formula	method	remark	result
monolayer SnS contacted by Pd(100)	r²SCAN+rVV10	the sheet didn't stay whole	unrelaxed work of separation 2.611 J/m²; spacing 2.004 Å; work function of the contact 5.170 eV; change of vacuum level on adding the sheet -1.141 eV
tetragonal Bi2O2Se(103)/tetragonal AgLaOS(001) heterojunction	r²SCAN+rVV10 with HSE06 band edges	-	valence offset (film less substrate) -0.83 eV
hexagonal Sm(0001)/rhombohedral GeTe(11-20) interface	r²SCAN+rVV10	this method failed a lab check: work of separation	work of separation 3.67 J/m²
F-43m GaP(100) on F-43m ZnS(100), fit 2	r²SCAN+rVV10	this method missed its lab check	conduction offset (film less substrate) -0.41 eV